Compound, Space group, Method, Elastic shear modulus [GPa], Young modulus [GPa]
Zr6RuBi2, P-62m, r2SCAN, 55, 142